crystal  system  theory  remark  closest Mo-C contact distance between the two sides of the interface [Å]
coincidence interface of Mo(110) with two sheets of graphene  16 surface cells on 22 of graphene, rotated 6.2°, with graphene strained by -0.1% and -2.6%  r2SCAN+rVV10  an idealized interface; a lower structure may exist; its dispersion energy is unsure  2.25